Calculated properties

* bare β-Si3N4(0001), C atom (in CH3; bonded to 3 H, and to Si of the surface) of reacted SiMe3(NHSiMe3) (split into C5H16NSi2 (on N and Si) and CH3 (on Si)), coverage 0.67 per nm²: PBEsol ΔSCF on r²SCAN+rVV10 geometries (remark: not checked against measurements; the surface is metastable, as it has a lower form; other products may be lower) core-level C 1s binding-energy shift (relative to C bonded to 3 H and Si in gaseous SiMe3(NHSiMe3)) -0.53 eV
* Ir(111) (clean surface), C atom (in C9H15Pt; bonded to H, 2 C and Pt; one of 2 alike) of the adsorbed product of the step Pt(MeCp)Me3 → C9H15Pt* + H* (Pt(MeCp)Me3 dissociates at a C-H bond of the ring's methyl), adsorbed at an areal density of 0.98/nm²: PBEsol ΔSCF on r²SCAN+rVV10 geometries (remark: not checked against measurements; the product may have lower forms) core-level C 1s binding-energy shift (relative to C bonded to H, 2 C and Pt in gaseous Pt(MeCp)Me3, C-C 1.43 Å, C-Pt 2.33 Å, after adding the adsorbate-free surface's work function) 0.28 eV
* (110) surface of molybdenum with a 2×1 superstructure of oxygen in threefold hollows at half-monolayer coverage, C atom (bonded to H and 2 C; one of 5 alike) of intact adsorbed benzaldehyde, adsorbed at an areal density of 0.89/nm²: r²SCAN ΔSCF on r²SCAN+rVV10 geometries (remark: not checked against measurements) core-level C 1s binding-energy shift (relative to C bonded to H and 2 C in gaseous benzaldehyde, a mean over 5 such atoms, after adding the adsorbate-free surface's work function) -1.74 eV, initial-state part of the C 1s shift (relative to C bonded to H and 2 C in gaseous benzaldehyde, a mean over 5 such atoms, after adding the adsorbate-free surface's work function) 0.16 eV, final-state (screening) part of the C 1s shift (relative to C bonded to H and 2 C in gaseous benzaldehyde, a mean over 5 such atoms, after adding the adsorbate-free surface's work function) -1.90 eV
* hydroxylated (001) surface of monoclinic ZrO$_{2}$ with 7.5 bridging OH groups per nm², C atom (in C6H17HfN2O; bonded to 2 H, N and C; one of 2 alike) of the adsorbed product of the step O-Hf(NEtMe)3* + H2O → O-Hf(NEtMe)2(OH)* + HNEtMe (earlier: Hf(NEtMe)4 binds at O-H and loses NEtMe as HNEtMe), adsorbed at an areal density of 0.93/nm²: PBEsol ΔSCF on r²SCAN+rVV10 geometries (remark: not checked against measurements; the product may have lower forms) ΔBE(C 1s) vs. gas-phase TEMAHf (reference C bonded to 2 H, N and C) -0.62 eV
* clean TiN(100) slab, C atom (in C5H5; bonded to H and 2 C, and to Ti of the surface; one of 2 alike) of reacted NiCp2 (split into C5H5Ni (on N) and C5H5 (on Ti)), adsorbed at an areal density of 0.86/nm²: r²SCAN ΔSCF on r²SCAN+rVV10 geometries (remark: not checked against measurements; other products may be lower) XPS chemical shift of C 1s vs. C bonded to 4 H in CH$_{4}$(g) (adsorbate-free surface work function added) -4.04 eV, initial-state C 1s binding energy shift (vs. C bound to 4 H in gaseous CH$_{4}$, work function of the adsorbate-free surface added) -0.54 eV, final-state (FS) term of the C 1s CLS (ref. C bound to 4 H in CH$_{4}$ gas, adsorbate-free surface WF added) -3.50 eV
* α-cristobalite SiO$_{2}$ (101) with silanol number α$_{OH}$ = 4.9 nm⁻² (single silanols), C atom (in a molecule with no bond to the surface; bonded to 3 H and O; one of 2 alike) of intact adsorbed SiMe2(OMe)2, adsorbed at an areal density of 0.61/nm²: HSE06 ΔSCF on r²SCAN+rVV10 geometries (remark: not checked against measurements) core-level C 1s binding-energy shift (relative to C bonded to 3 H and O in gaseous SiMe2(OMe)2) -0.05 eV
* TaN(100) (cubic, clean, distorted), C atom (bonded to 3 H and C; one of 3 alike) of intact adsorbed GaEt3, adsorbed at an areal density of 0.65/nm²: RPBE ΔSCF on r²SCAN+rVV10 geometries (remark: not checked against measurements; the thin slab distorts; the surface is metastable, as it has a lower form; the slab is probably too thin, so it may be 0.4 eV off) C 1s CLS (reference: C bonded to 3 H and C in gas-phase Et3Ga, work function φ of the adsorbate-free surface added) -1.65 eV
* Al(111) (clean surface), C atom (in C3H9Pt; bonded to 3 H and Pt; C-Pt 2.20 Å) of reacted Pt(MeCp)Me3 (split into C3H9Pt (on Al) and C6H7 (on Al)), adsorbed at an areal density of 0.91/nm²: r²SCAN ΔSCF on r²SCAN+rVV10 geometries (remark: not checked against measurements; other products may be lower) C 1s XPS chemical shift vs. C bonded to 3 H and Pt in gas-phase (MeCp)PtMe3 (adsorbate-free surface work function added) -1.37 eV, initial-state part of the C 1s shift (relative to C bonded to 3 H and Pt in gaseous Pt(MeCp)Me3, after adding the adsorbate-free surface's work function) 0.88 eV, final-state (screening) part of the C 1s shift (relative to C bonded to 3 H and Pt in gaseous Pt(MeCp)Me3, after adding the adsorbate-free surface's work function) -2.25 eV
* Pt(111) (clean surface), C atom (in C2H6In; bonded to 3 H and In; one of 2 alike) of the adsorbed product of the step InMe3 → InMe2* + Me*, adsorbed at an areal density of 0.94/nm²: RPBE ΔSCF on r²SCAN+rVV10 geometries (remark: not checked against measurements; the program warned about the relaxation's electronic state; the product may have lower forms) ΔBE(C 1s) vs. C bonded to 3 H and In in InMe3(g) (adsorbate-free surface work function added) -1.20 eV
* (0001)-oriented α-Al$_{2}$O$_{3}$ with its surface hydroxylated to 15.3 bridging OH per nm², C atom (in a molecule with no bond to the surface; bonded to H and 2 C; one of 4 alike) of intact adsorbed benzotriazole, adsorbed at an areal density of 0.73/nm²: r²SCAN ΔSCF on r²SCAN+rVV10 geometries (remark: not checked against measurements) core-level C 1s binding-energy shift (relative to C bonded to H and 2 C in gaseous benzotriazole, a mean over 4 such atoms) -1.08 eV, initial-state part of the C 1s shift (relative to C bonded to H and 2 C in gaseous benzotriazole, a mean over 4 such atoms) -0.29 eV, final-state (screening) part of the C 1s shift (relative to C bonded to H and 2 C in gaseous benzotriazole, a mean over 4 such atoms) -0.79 eV
* W(110) (clean surface), C atom (in C5H13O2Si; bonded to 3 H and C) of reacted Si(nPr)(OMe)3 (split into C5H13O2Si (on W) and CH3O (on W)), adsorbed at an areal density of 0.67/nm²: r²SCAN ΔSCF on r²SCAN+rVV10 geometries (remark: not checked against measurements; other products may be lower; the hole is probably overscreened in this small cell; a charge-transfer final state, so the main line may lie higher) core-level C 1s binding-energy shift (relative to C bonded to 3 H and C in gaseous Si(nPr)(OMe)3, after adding the adsorbate-free surface's work function) -0.13 eV, final-state (screening) part of the C 1s shift (relative to C bonded to 3 H and C in gaseous Si(nPr)(OMe)3, after adding the adsorbate-free surface's work function) -1.08 eV
* (2×2)-O/Ru(0001) (0.25 ML, hcp hollow), C atom (in C12H9Co2O6; bonded to O and Co, and to 3 Ru of the surface; one of 2 alike) of reacted dicobalt hexacarbonyl tert-butylacetylene (split into C12H9Co2O6 (on O and Ru) and H (on Ru)), adsorbed at an areal density of 0.57/nm²: RPBE ΔSCF on r²SCAN+rVV10 geometries (remark: not checked against measurements; other products may be lower) core-level C 1s binding-energy shift (relative to C bonded to O and Co in gaseous CCTBA, a mean over 6 such atoms, after adding the adsorbate-free surface's work function) -2.56 eV
* hydroxylated monoclinic HfO2(-111), with 2.3 terminal OH and 2.3 bridging OH per nm², C atom (in C12H15HfO; bonded to H, 2 C and Hf; one of 8 alike) of the adsorbed product of the step O-Hf(MeCp)2(OMe)* + H2O → O-Hf(MeCp)2(OH)* + MeOH (earlier: Hf(MeCp)2Me(OMe) binds at O-H and loses Me as CH4), coverage 0.76 per nm²: PBEsol ΔSCF on r²SCAN+rVV10 geometries (remark: not checked against measurements; the product may have lower forms) core-level C 1s binding-energy shift (relative to C bonded to H, 2 C and Hf in gaseous Hf(MeCp)2Me(OMe), a mean over 4 such atoms) -0.11 eV
* bare (11$\bar{2}$0) face of 4H-SiC, C atom (bonded to H and 2 C; one of 2 alike) of intact adsorbed aniline, adsorbed at an areal density of 0.93/nm²: HSE06 ΔSCF on r²SCAN+rVV10 geometries (remark: not checked against measurements) ΔE$_{B}$ C 1s vs. gas-phase aniline C bonded to H and 2 C, mean over 2 such atoms -0.26 eV
* bare NiSi(010), in the setting Pnma, whose b is the shortest axis, C atom (bonded to 3 H and C; 2.9 Å above the adsorbate-free surface's top heavy atom; one of 2 alike) of intact adsorbed SiH2(NEt2)2, coverage 0.44 per nm²: r²SCAN ΔSCF on r²SCAN+rVV10 geometries (remark: not checked against measurements; the thin slab distorts; the surface is metastable, as it has a lower form) core-level C 1s binding-energy shift (relative to C bonded to 3 H and C in gaseous SiH2(NEt2)2, after adding the adsorbate-free surface's work function) -0.52 eV, initial-state part of the C 1s shift (relative to C bonded to 3 H and C in gaseous SiH2(NEt2)2, after adding the adsorbate-free surface's work function) 1.40 eV, final-state (screening) part of the C 1s shift (relative to C bonded to 3 H and C in gaseous SiH2(NEt2)2, after adding the adsorbate-free surface's work function) -1.92 eV
* clean InP(110) slab, C atom (in C2H5Zn; bonded to 2 H, C and Zn) of the adsorbed product of the step ZnEt2 → ZnEt* + Et*, adsorbed at an areal density of 0.68/nm²: r²SCAN ΔSCF on r²SCAN+rVV10 geometries (remark: not checked against measurements; the product may have lower forms) C 1s XPS binding-energy shift relative to C bonded to 2 H, C and Zn in gas-phase DEZn -0.62 eV, initial-state C 1s CLS relative to C bonded to 2 H, C and Zn in gas-phase DEZn 1.17 eV, final-state (screening) part of the C 1s shift (relative to C bonded to 2 H, C and Zn in gaseous ZnEt2) -1.79 eV
* AlN(10$\bar{1}$0) with one NH$_{2}$ adsorbed at each top-layer Al site and one H at each top-layer N site, C atom (in C5H7O2, which has no bond to the surface; bonded to O and 2 C; one of 2 alike) of reacted acetylacetone (enol) (split into C5H7O2 (with no bond to the surface) and H (on N)), adsorbed at an areal density of 1.08/nm²: HSE06 ΔSCF on r²SCAN+rVV10 geometries (remark: not checked against measurements; other products may be lower) C 1s CLS relative to the C bonded to O and 2 C in gas-phase acetylacetone (Hacac), with C–O bond 1.25 Å and C–C bonds 1.43 to 1.50 Å -2.12 eV
* clean MgO(100) slab, C atom (bonded to 3 H and C; one of 8 alike) of intact adsorbed Ti(OiPr)4, adsorbed at an areal density of 0.57/nm²: HSE06 ΔSCF on r²SCAN+rVV10 geometries (remark: not checked against measurements) core-level C 1s binding-energy shift (relative to C bonded to 3 H and C in gaseous Ti(OiPr)4) -0.74 eV
* F–Si(100)(2×1) with one Si–F bond per dimer atom, C atom (in C2H6N; bonded to 3 H and N; one of 2 alike) of reacted Sn(NMe2)4 (split into C6H18FN3Sn (with F from the slab, with no bond to the surface) and C2H6N (on Si)), adsorbed at an areal density of 0.85/nm²: PBEsol ΔSCF on r²SCAN+rVV10 geometries (remark: not checked against measurements; other products may be lower) ΔE$_{B}$(C 1s) vs. gas-phase Sn[N(CH3)2]4 (C bonded to 3 H and N) 0.12 eV
* clean Cu$_{2}$O(111) slab, C atom (bonded to H and 2 C; one of 5 alike) of intact adsorbed aniline, adsorbed at an areal density of 0.81/nm²: r²SCAN ΔSCF on r²SCAN+rVV10 geometries (remark: not checked against measurements; another termination may be more stable; the surface is metastable, as it has a lower form; includes a rearrangement of the slab; less sure, as electrons probably drifted into a level that the hole pulls down) ΔE$_{B}$ C 1s vs. gas-phase aniline C bonded to H and 2 C, mean over 5 such atoms -0.06 eV, final-state (screening) part of the C 1s shift (relative to C bonded to H and 2 C in gaseous aniline, a mean over 5 such atoms) -1.59 eV
* Cl/Si$_{0.5}$Ge$_{0.5}$(100)-(2×1) with two Cl per dimer, one on each atom, C atom (bonded to 2 C and N) of intact adsorbed aniline, adsorbed at an areal density of 0.82/nm²: HSE06 ΔSCF on r²SCAN+rVV10 geometries (remark: not checked against measurements; one random arrangement of the alloy) C 1s core-electron binding energy shift (ΔCEBE) relative to C bonded to N and 2 C in an isolated aniline molecule 0.13 eV
* clean anatase TiO$_{2}$(101), C atom (bonded to 2 H, C and S) of intact adsorbed BuSH, adsorbed at an areal density of 0.86/nm²: HSE06 ΔSCF on r²SCAN+rVV10 geometries (remark: not checked against measurements) core-level C 1s binding-energy shift (relative to C bonded to 2 H, C and S in gaseous BuSH) -0.33 eV
* gaseous tert-butylamine (tBuNH2), C atom (bonded to 3 H and C; one of 3 alike), in the isolated-molecule limit: CCSD(T) with a fixed core hole on r²SCAN+rVV10 geometries shift in C 1s core ionisation energy relative to carbon attached to 4 H in CH$_{4}$ gas -0.47 eV
* gaseous acetone, C atom (bonded to 3 H and C; one of 2 alike), isolated molecule: all-electron r²SCAN ΔSCF on r²SCAN+rVV10 geometries shift in C 1s core ionisation energy relative to carbon attached to 4 H in CH$_{4}$ gas 0.28 eV